r2SCAN+rVV10 run on Si30C10O55H30 model of organosilicate glass (SiCOH) with a methyl-to-silicon ratio of 1:3, reaction Si-O + CH3OH → Si-OCH3 + H-O of one molecule with one Si-O bond, at one 1.62 Å bond picked for a low transition state, with the attacked Si bonded to 4 O, and the leaving O to 2 Si at an angle of 122° to the bond (remark: this method missed its lab check on reaction energies; the glass is a bond-switching model) finished: ΔGr (T = 25 °C, pi = 1 bar for every gas) = 0.25 eV, ΔGr (T = 400 °C, pi = 1 bar for every gas) = 0.90 eV, ΔGr (T = 900 °C, pi = 1 bar for every gas) = 1.70 eV
r2SCAN+rVV10 run on amorphous phase of GeSe, reaction Ge-Se + H2 → Ge-H + H-Se of one molecule with one Ge-Se bond, at one 2.4 Å bond picked for a low product, with the attacked Ge bonded to 4 Se, and the leaving Se to 2 Ge at an angle of 94° to the bond (remark: this method missed its lab check on reaction energies; a learned potential made the glass) finished: ΔGr (T = 25 °C, pi = 1 bar for every gas) = 0.50 eV, ΔGr (T = 400 °C, pi = 1 bar for every gas) = 0.96 eV, ΔGr (T = 900 °C, pi = 1 bar for every gas) = 1.56 eV
r2SCAN+rVV10 run on H-free a-SiO_xC_y with 9 at.% C (cell composition Si42C10O64), reaction Si-C + CH3OH → Si-OCH3 + H-C of one molecule with one Si-C bond, at one 2.05 Å bond picked for a low transition state, with the attacked Si bonded to 2 O and 2 C, and the leaving C to 4 Si at angles of 100°, 101° and 113° to the bond (remark: this method missed its lab check on reaction energies; the glass is a bond-switching model) finished: ΔGr (T = 25 °C, pi = 1 bar for every gas) = -0.35 eV, ΔGr (T = 400 °C, pi = 1 bar for every gas) = 0.38 eV, ΔGr (T = 900 °C, pi = 1 bar for every gas) = 1.32 eV
r2SCAN+rVV10 run on hydrogenated amorphous silicon carbonitride (a-SiCN:H, 21 at.% H, Si46N32C26H28 cell), reaction Si-N + HCl → Si-Cl + H-N of one molecule with one Si-N bond, at one 1.79 Å bond picked for a low product, with the attacked Si bonded to 1 H and 3 N, and the leaving N to 3 Si at angles of 89° and 120° to the bond (remark: this method missed its lab check on reaction energies; the glass is a bond-switching model; this glass's gap and easiest reactions may be those of defects) finished: ΔGr (T = 25 °C, pi = 1 bar for every gas) = -0.89 eV, ΔGr (T = 400 °C, pi = 1 bar for every gas) = -0.30 eV, ΔGr (T = 900 °C, pi = 1 bar for every gas) = 0.46 eV
r2SCAN+rVV10 run on amorphous phase of La2Si2O7, reaction La-O + HBr → La-Br + H-O of one molecule with one La-O bond, at one 2.46 Å bond picked as typical, with the attacked La bonded to 6 O, and the leaving O to 1 Si and 2 La at angles of 120° and 132° to the bond (remark: this method missed its lab check on reaction energies; a learned potential made the glass; other bonds change too; the search is unsure in glasses with a metal; the molecule falls apart with no barrier; includes a lasting rearrangement of the glass) finished: ΔGr (T = 25 °C, pi = 1 bar for every gas) = 0.65 eV, ΔGr (T = 400 °C, pi = 1 bar for every gas) = 1.25 eV, ΔGr (T = 900 °C, pi = 1 bar for every gas) = 2.04 eV
r2SCAN+rVV10 run on amorphous phase of Si4O5N2, reaction Si-N + HBr → Si-Br + H-N of one molecule with one Si-N bond, at one 1.75 Å bond picked for a low product, with the attacked Si bonded to 2 O and 2 N, and the leaving N to 3 Si at angles of 88° and 137° to the bond (remark: this method missed its lab check on reaction energies; a learned potential made the glass) finished: ΔGr (T = 25 °C, pi = 1 bar for every gas) = -0.97 eV, ΔGr (T = 400 °C, pi = 1 bar for every gas) = -0.40 eV, ΔGr (T = 900 °C, pi = 1 bar for every gas) = 0.33 eV
r2SCAN+rVV10 run on amorphous Zr2Al2O7, reaction Zr-O + HBr → Zr-Br + H-O of one molecule with one Zr-O bond, at one 2.11 Å bond picked as typical, with the attacked Zr bonded to 7 O, and the leaving O to 1 Al and 2 Zr at angles of 107° and 115° to the bond (remark: this method missed its lab check on reaction energies; a learned potential made the glass; other bonds change too; the search is unsure in glasses with a metal; the molecule falls apart with no barrier; the attacked bond doesn't fully break) finished: ΔGr (T = 25 °C, pi = 1 bar for every gas) = 3.48 eV, ΔGr (T = 400 °C, pi = 1 bar for every gas) = 4.13 eV, ΔGr (T = 900 °C, pi = 1 bar for every gas) = 4.98 eV
r2SCAN+rVV10 run on amorphous phase of SrTiO3, reaction Sr-O + H2 → Sr-H + H-O of one molecule with one Sr-O bond, at one 2.59 Å bond picked as typical, with the attacked Sr bonded to 7 O, and the leaving O to 1 Ti and 3 Sr at angles of 89°, 97° and 110° to the bond (remark: this method missed its lab check on reaction energies; a learned potential made the glass; other bonds change too; the search is unsure in glasses with a metal; reducing the cations instead may be far more favourable; the attacked bond doesn't fully break) finished: ΔGr (T = 25 °C, pi = 1 bar for every gas) = 1.73 eV, ΔGr (T = 400 °C, pi = 1 bar for every gas) = 2.24 eV, ΔGr (T = 900 °C, pi = 1 bar for every gas) = 2.92 eV